NaTl3Se4 (Cccm) by r2SCAN+rVV10 -> magnetic moment 0.00 Bohr magnetons per atom